A knocked-on tungsten atom in tungsten diselenide (2H polytype (6 Se neighbours), 150-atom box at 0 K on the r2SCAN+rVV10 lattice, knock-on velocity parallel to [0.69 0.31 -1 -0.51], 31° from head-on at a bonded neighbour, clearing the Se atom 2.2 Å ahead by 1.3 Å, single 27.1 eV knock-on run) was studied in r2SCAN molecular dynamics, where its number of vacant Se sites left equals 0.00, its number of vacant W sites left equals 1, its number of atoms left out of place (interstitial, shifted or on another element's site) equals 1, its number of atoms that took a like atom's site equals 0.00 and its final distance of the struck atom from its site equals 2.7 Å.